Calculated properties

[RPBE on rescaled r²SCAN geometries] CoSi2 in Fm-3m, free-standing 1.77 nm thick (100) film, 13 atomic layers, both faces Si-terminated (remark: this method missed its lab check on elements' work functions): Φ = 4.68 eV
[rev-vdW-DF2//r²SCAN+rVV10] Cu2O(100) with 5.6 bridging OH per nm² (a model of copper's native oxide), H2O adsorbed on a full inhibitor layer of acetic acid (bound by AcOH + OH* → C2H3O2* + H2O; 5.6 per nm²), 1.43 nm² cell (remark: r2SCAN+rVV10 missed its lab check on layers' densities and losses; the reference surface relaxed to a lower form): adsorption energy for molecular (undissociated) adsorption, negative if favorable = -0.32 eV